TiN(001)/a-Al2O3/TiN(001) (+5.2 O/nm²), Ti atom (bonded to 5 N at 1.94 to 2.14 Å and 1 O at 2.17 Å; bonded to the added O; 2.2 Å into the electrode from the electrode's other outer plane) at O on N's site (4.3 Å into the electrode from the electrode's outer plane) in a stack / PBEsol ΔSCF on r2SCAN geometries (remark: atoms' shifts narrowly missed their lab check; one small model of the interface; the stack has a lower, rebuilt form) / ΔEB(Ti 2p) relative to the same atom in the defect-free system: 0.09 eV / initial-state Ti 2p binding energy shift relative to the same atom in the defect-free structure: 0.14 eV / final-state contribution to the Ti 2p core-level shift relative to the same atom without the defect: -0.05 eV
monoclinic HfO2(010) between TiN(001) electrodes with 7.5 more O per nm², Ti atom (bonded to 3 O at 1.92 to 2.19 Å and 3 N at 2.12 to 2.25 Å; bonded to the added O; 0.4 Å outside the electrode's outer plane) at O on N's site (0.3 Å into the electrode from the electrode's outer plane) in a stack / LAK ΔSCF on r2SCAN geometries (remark: atoms' shifts narrowly missed their lab check; one small model of the interface) / ΔEB(Ti 2p) relative to the same atom in the defect-free system: 0.14 eV
monoclinic HfO2(001) slab confined between the (001) faces of two Ti3AlC electrodes, Ti atom (bonded to 2 C at 2.12 to 2.17 Å, 1 O at 2.13 Å and 2 Al at 2.78 to 2.92 Å; bonded to the added C; in the electrode's outer plane) at interstitial C (0.5 Å outside the electrode's outer plane) in a stack / LAK ΔSCF on r2SCAN geometries (remark: atoms' shifts narrowly missed their lab check; one small model of the interface; the stack's own moments are left out) / ΔEB(Ti 2p) relative to the same atom in the defect-free system: 0.04 eV
β-Si3N4 (P6_3/m), nearest-neighbor Ti(Si)–Ge(Si) pair, charge 0, atom: Ti with 4 N at 1.87 to 1.89 Å, part of the defect / r2SCAN ΔSCF (remark: such values missed their lab check, which had only other elements) / Ti 2p core-level shift with respect to Ti_Si in the 0 charge state: -0.05 eV / Ti 2p initial-state CLS vs. Ti_Si (q = 0): -0.06 eV / final-state screening term in ΔEB(Ti 2p) relative to Ti_Si(q = 0): 0.01 eV
4H-SiC (P6_3mc), nearest-neighbor H(i)–Ti(Si) pair, 4H polytype, charge +1, on the Si site with 4 C at 1.88 to 1.89 Å, atom: Ti with 1 H at 1.88 Å, 4 C at 1.96 to 2.15 Å and 3 Si at 2.56 to 2.57 Å, part of the defect / HSE06 ΔSCF on r2SCAN geometries (remark: such values missed their lab check, which had only other elements) / Ti 2p core-level shift with respect to Ti_Si in the 0 charge state: 0.31 eV
monoclinic ZrO2(010) between TiN(001) electrodes with 5.5 more O per nm², Ti atom (bonded to 1 O at 1.98 Å and 5 N at 2.03 to 2.18 Å; 2.9 Å from the defect's centre; in the electrode's outer plane) at N on O's site (0.7 Å outside the electrode's outer plane) in a stack / LAK ΔSCF on r2SCAN geometries (remark: atoms' shifts narrowly missed their lab check; one small model of the interface; includes a wider rearrangement of the stack; atoms move off their sites) / ΔEB(Ti 2p) relative to the same atom in the defect-free system: -0.56 eV
monoclinic ZrO2 (P21/c), Ge on Zr's site next to Ti on Zr's site, charge 0, atom: Ti with 6 O at 1.84 to 2.31 Å, part of the defect / r2SCAN ΔSCF (remark: such values missed their lab check, which had only other elements) / Ti 2p core-level shift with respect to Ti_Zr in the 0 charge state: -0.13 eV / Ti 2p initial-state CLS vs. Ti_Zr (q = 0): -0.20 eV / final-state screening term in ΔEB(Ti 2p) relative to Ti_Zr(q = 0): 0.07 eV
TiN(111)/o-Hf0.5Zr0.5O2/TiN(111) capacitor with 5.6 excess O atoms/nm², Ti atom (bonded to 2 N at 2.07 Å, 3 O at 2.07 to 2.29 Å and 1 F at 2.22 Å; bonded to the added F; in the electrode's outer plane that the polarization points towards) at F on N's site (1.0 Å into the electrode from the electrode's outer plane that the polarization points towards) in a stack / r2SCAN ΔSCF (remark: atoms' shifts narrowly missed their lab check; one small model of the interface; the oxide has a head-to-head domain wall) / ΔEB(Ti 2p) relative to the same atom in the defect-free system: -0.32 eV